DFT results

crystal; symmetry; case; functional; computed band gap [eV]
C5 Mo2 Si2 Ti1; R3m, rhombohedral; biaxial ε_∥ = -1%, (0001) plane; DFT-PBEsol; 0.00
Al2 Ga1 In1 P4; P4̄2m, tetragonal; -; DFT-PBEsol; 1.46
I6 Pd1 Se2; P1̄, triclinic; under 4 GPa; r²SCAN+D3(BJ)-ATM; 0.54
NaYF4; P4/mmm; -; hybrid DFT (HSE06); 9.16